| crystal | space group | system | theory | result |
|---|---|---|---|---|
| ordered SnSe0.2S0.8 | Ama2 | temperature: 600, bands: hse06, carriers: holes, doping: 19 | AMSET without the carriers' screening of phonons (r²SCAN's bands fitted to HSE06's, with spin-orbit coupling) | inverse hole lifetime due to polar phonons in the impurity-free crystal at 600 K 118.3 per ps; thermoelectric power from AMSET for 10¹⁹ holes/cm³ at 600 K 314 μV K⁻¹ |
| gold(I) sulfide (Au2S) | Pn-3m | temperature: 600, bands: hse06, carriers: holes, doping: 19 | AMSET without the carriers' screening of phonons (r²SCAN's bands fitted to HSE06's, with spin-orbit coupling) | inverse hole lifetime due to polar phonons in the impurity-free crystal at 600 K 12.9 per ps; thermoelectric power from AMSET for 10¹⁹ holes/cm³ at 600 K 340 μV K⁻¹ |
| rucklidgeite (PbBi2Te4) | - | temperature: 600, bands: hse06, carriers: holes, doping: 19 | AMSET without the carriers' screening of phonons (r²SCAN's bands fitted to HSE06's, with spin-orbit coupling) | inverse hole lifetime due to polar phonons in the impurity-free crystal at 600 K 102.0 per ps |
| Se2S | P2/c | temperature: 600, bands: hse06, carriers: holes, doping: 19 | AMSET without the carriers' screening of phonons (r²SCAN's bands fitted to HSE06's, with spin-orbit coupling) | inverse hole lifetime due to polar phonons in the impurity-free crystal at 600 K 13.7 per ps; thermoelectric power from AMSET for 10¹⁹ holes/cm³ at 600 K 445 μV K⁻¹ |